Simulation summary

LaBi4AgS8 (No. 160); DFT (PBEsol); heat of formation -0.63 eV/atom
Mo4Cr (I4/m); DFT (PBEsol); second-order elastic constant C33 492.9 GPa; second-order elastic constant C44 102.0 GPa; ν_H 0.309; longitudinal acoustic velocity (polycrystalline average) 6.640 km/s; polycrystalline transverse sound velocity 3.493 km/s; θ_D from elastic constants 476.2 K